Pt2ScZn2 [P4/mmm, #123], with the lattice vectors of LaPt2Zn2
functional: DFT-PBEsol
D(E) averaged from about 0.2 eV below to about 0.2 eV above EF: 0.523 states/eV per atom
Voigt–Reuss–Hill shear modulus: 13.97 GPa
polycrystalline Young's modulus (Hill): 39.57 GPa
stiffness matrix element C11: 116.7 GPa
stiffness matrix element C12: 25.89 GPa
stiffness matrix element C13: 67.73 GPa

Na3OsS4 [I4/mmm, #139]
functional: DFT (r2SCAN)
calculated density: 3.894 g/cm3
average nearest-neighbor distance: 2.514 Å
a-axis length: 7.174 Å
lattice parameter c: 6.420 Å
mean distance between the Na site and its first-shell neighbors: 3.030 Å